DFT results

B on Si's site next to a vacancy of O in α-quartz SiO2 [P3221] (charge 0, C1 symmetry) was studied in PBEsol at r2SCAN's lattice, where its interatomic distance d_B–O from the defect B, averaged over 3 adjacent O atoms equals 1.371 angstrom.